DFT results

With SCAN, we obtain for Nb$_3$Zn (Pm-3m, cubic) (in the unit cell of Zr$_3$Zn) a N(E) within ~0.2 eV of E$_F$ of 1.526 states/eV per atom and an average band velocity magnitude at E$_F$ of 2.711 10⁵ m/s.
Calculations on CsNCO (R3m, rhombohedral) with vdW-DF2 yield an E$_f$ of -1.20 eV per atom.
With HSEsol+SOC, we obtain for La$_2$NiZnC (P4/mmm, tetragonal) a theoretical electronic band gap of 0.00 eV.
Calculations on Zr2RuZn (P4/mmm) with HSE06 yield an atomic volume of 17.8 Å³ per atom.
With PBEsol, we obtain for Nb$_{10}$CoRh (C2/m, monoclinic) a N(E) within ~0.4 eV of E$_F$ of 0.915 states/eV per atom.
Calculations on RbZnAuS$_2$ (Cmme, orthorhombic) with HSE06 yield a theoretical direct band gap of 2.821 eV.
With LDA, we obtain for LaSc$_3$N$_4$ (P-43m, cubic) (in the unit cell of YSc$_3$N$_4$) a theoretical electronic band gap of 2.06 eV.
With PBEsol, we obtain for Sn$_3$Pb$_5$ (P-43m, cubic) a N(E) within ~0.2 eV of E$_F$ of 0.195 states/eV per atom.
With r²SCAN+D3(BJ), we obtain for CsLuTe$_2$ (R-3m, rhombohedral) a theoretical electronic band gap of 1.65 eV.
With rVV10, we obtain for HgHBr (P1, triclinic) an E$_f$ of -0.33 eV per atom.
Calculations on Cs2SnCl3I (I4mm) with WC yield a theoretical direct band gap of 1.488 eV.
Calculations on ScAuO2 (R-3m) with PET-OMAD-S (machine-learned potential) yield a G$_{VRH}$ of 38.85 GPa, an E$_{Hill}$ of 107.2 GPa, an elastic constant C$_{11}$ of 204.8 GPa, an elastic constant C$_{12}$ of 81.20 GPa, an elastic constant C$_{13}$ of 115.5 GPa and an elastic constant C$_{33}$ of 373.1 GPa.